Calculated properties

r²SCAN gives rhombohedral Pd₆BiSe (palladium bismuth selenide) (R-3m) a resistivity times mean free path along worst axis of 15.1 ×10⁻¹⁶ Ω m².

r²SCAN predicts that MgAuIn (P-62m) has a resistivity times mean free path along worst axis of 12.8 ×10⁻¹⁶ Ω m².

r²SCAN predicts that tetragonal intermetallic Rh₄CuGa₅ (P4/mmm) has a resistivity times mean free path along worst axis of 18.5 ×10⁻¹⁶ Ω m².

r²SCAN predicts that Zr3N (Cmme) has a resistivity times mean free path along worst axis of 29.3 ×10⁻¹⁶ Ω m².